{"formula": "α-cristobalite SiO2(101) slab terminated by 4.9 single Si–OH groups per nm² of surface", "case": "etch step (*O)HfF3 + H2O(g) → *OH + HfF3(OH)(g) (H2O breaking the last Hf-O back bond; once the site has reacted with 2 HF; Hf in place of the reacting Si atom; the site also has a dative bond to *OH), in-plane cell area of 1.63 nm²", "xc": "rev-vdW-DF2//r2SCAN+rVV10", "remark": "r2SCAN+rVV10 missed its lab check on barriers; a higher saddle may lie on the way; a lower path may exist; the products lie above the transition state; the reference surface relaxed to a lower form; the saddle covers only part of the step", "energy barrier from the adsorbed reactants to the transition state [eV]": 1.12, "TS energy relative to isolated reactants [eV]": 0.33, "ΔE_overall (maximum of later-state minus earlier-state energy, incl. desorption) [eV]": 1.95}
{"formula": "clean buckled-dimer Ge(100)-p(2×2)", "case": "reaction SiCl4 → SiCl3* + Cl* (dissociative adsorption), surface supercell of 1.28 nm²", "xc": "RPBE//r2SCAN+rVV10", "remark": "r2SCAN+rVV10 missed its lab check on barriers", "activation barrier from the adsorbed state [eV]": 0.61, "ETS relative to separated reactants [eV]": 0.93, "reverse activation energy [eV]": 1.49, "effective energy barrier (largest climb from any state to any later state on the path) [eV]": 0.93}
{"formula": "β-Si3N4(0001) at a coverage of 6.0 F nm⁻² plus 6.0 NH nm⁻²", "case": "ligand transfer F* + SiCl2(CH3)2 → Cl* + SiFCl(CH3)2, which hands Cl to a top Si atom (originally bonded to 3 N and 1 F), cell area 1.50 nm²", "xc": "HSE06-D3(BJ)//r2SCAN+rVV10", "remark": "r2SCAN+rVV10 missed its lab check on barriers", "intrinsic activation energy (relative to the adsorbed reactant) [eV]": 2.22, "transition state energy with respect to the separated reactants [eV]": 1.73, "barrier for the reverse step, starting from the adsorbed products [eV]": 2.17, "max_(i<j) (Ej − Ei) along the reaction path, including desorption [eV]": 2.22}